First-principles data

a-InGaZnO4, Zn atom (bonded to 4 O; to 5 O without the defect; 2.44 Å from the defect) at an O vacancy holding two H (charge +2; as one H on metal and a hydroxyl; the missing O was bonded to 3 In and 1 Zn; nearest metals In at 2.0 Å, In at 2.3 Å, In at 2.4 Å, Zn at 2.4 Å and Zn at 3.0 Å) by LAK on r2SCAN geometries (remark: such values missed their lab check; a learned potential made the glass) => C_Q (e²qQ/h) of ⁶⁷Zn 22.3 MHz
amorphous indium gallium zinc oxide with an atomic ratio of In:Ga:Zn = 1:1:4, Zn atom (bonded to 4 O at 1.94 to 1.99 Å) (the higher in coupling of 2 such), quenched structure 3, no defects by r2SCAN (remark: such values missed their lab check; a learned potential made the glass) => C_Q (e²qQ/h) of ⁶⁷Zn 15.5 MHz, EFG asymmetry parameter η 0.42
a-InZnO (In:Zn = 1:3), Zn atom (bonded to 4 O; 2.87 Å from the defect) at interstitial H (charge -1; as H on metal; nearest metals Zn at 1.7 Å, Zn at 1.8 Å, In at 2.7 Å, Zn at 2.7 Å and Zn at 2.9 Å) by r2SCAN (remark: such values missed their lab check; a learned potential made the glass; usually not the lowest form at this charge; the sign means little, as η is near 1) => C_Q (e²qQ/h) of ⁶⁷Zn -15.6 MHz, EFG asymmetry parameter η 0.96
a-GaZnO (Ga:Zn = 1:5), Zn atom (bonded to 4 O at 1.89 to 2.10 Å) (the higher in coupling of 2 such), quenched structure 2, no defects by HSE06 on r2SCAN geometries (remark: such values missed their lab check; a learned potential made the glass) => C_Q (e²qQ/h) of ⁶⁷Zn 27.0 MHz